{"formula": "berndtite (tin disulfide)", "sg": "P3̄m1", "xc": "PBE+D3(BJ)", "computed band gap E_g [eV]": 1.24, "measured": "band gap 2.1 eV (berndtite)"}
{"formula": "Ba₂BiTaO₆", "sg": "P2₁/c", "xc": "MACE-MPA-0+D3(BJ) (machine-learned potential)", "remark": "without LO-TO splitting", "top zone-centre optical mode [cm-1]": 728}
{"formula": "ordered W₀.₅Mo₀.₅S₂", "sg": "P6̄m2", "case": "biaxially strained by -2% in the (0001) plane", "xc": "GFN1-xTB (tight binding)", "remark": "doubtful: it relaxed to a cell whose proportions differ from the given one's by over 8%", "energy difference ΔE with respect to the unstrained lattice [meV per atom]": 9.567, "mean in-plane normal stress in the tension-positive convention [GPa]": -4.590}
{"formula": "ordered Sn₀.₅Si₀.₅C", "sg": "P6̄m2", "xc": "rev-vdW-DF2", "ΔE_f [eV atom⁻¹]": 1.07}
{"formula": "zinc-blende gallium bismuthide", "xc": "PBE", "atomic volume [Å³/atom]": 33.4}
{"formula": "CoPt₂Ni", "sg": "Pmmm", "xc": "LDA", "net magnetic moment μ [μB per atom]": 0.74}
{"formula": "Cs₂AgSbI₆ (cesium silver antimony iodide)", "sg": "P4/mmm", "case": "+3.6% biaxial strain in (100), no Poisson relaxation", "xc": "WC", "mean in-plane normal stress in the tension-positive convention [GPa]": 1.259}
{"formula": "Nd₂O₂Se (neodymium oxyselenide)", "sg": "P3̄m1", "case": "biaxially strained by +1% in the (0001) plane", "xc": "PBE", "average DOS within approximately ±0.2 eV of the Fermi level [states/eV per atom]": 2.281, "near-E_F spin polarization [%]": 100, "max. atomic spin moment m_s [μB]": 2.869, "mean in-plane normal stress in the tension-positive convention [GPa]": 1.607}